Simulation summary

## A15 Ta3Si (space group Pm-3n), Bi substituting for Si, 25% Bi
SCAN results
electronic density of states near the Fermi level (within about 0.4 eV): 0.705 states/eV per atom

## trigonal Ga3PAsSb (space group P3m1), silicon on the antimony site, 1 in 4
DFT (PBEsol) results
electronic density of states near the Fermi level (within about 0.4 eV): 0.092 states/eV per atom